DFT results

1. Cl_O in the W(110)/a-Al2O3/W(110) stack with 6.2 excess O per nm², distance to the outermost electrode plane 1.8 Å, interface 1, neighbours: 1 Al, 3 W, sheet density 8.8×10¹³ cm⁻²: DFT-r2SCAN (remark: one site in one model; the defect moves or rebonds away from this site) shortest bond length of the Cl atom, to W 2.37 Å